Task: estimate the HSE06 hybrid DFT result for AgAl8Ni6Pt (Cmmm).
Answer: electronic density of states near the Fermi level (within about 0.4 eV) 0.289 states/eV per atom